DFT results

We ran rev-vdW-DF2 on Zn(C2H5)2 on Cl-precovered Ir(111) (6.8 Cl/nm²) (lateral cell area: 1.03 nm²) (remark: an adsorbed state may be short-lived; it may split as it lands) and found that its smallest bond length between Zn of the adsorbate and Ir of the surface is 2.57 Å, its longest Zn-C bond length in the adsorbate is 2.08 Å and its C–C bond length in the adsorbate is 1.51 Å.